Calculated properties

- Ta₃HfSi₄ in #51, 1.5 GPa: LDA near-Fermi-level density of states (DOS, window half-width ≈ 0.4 eV) 0.406 states/eV per atom
- TaSiC₂ in #186: PBEsol near-Fermi-level density of states (DOS, window half-width ≈ 0.4 eV) 0.344 states/eV per atom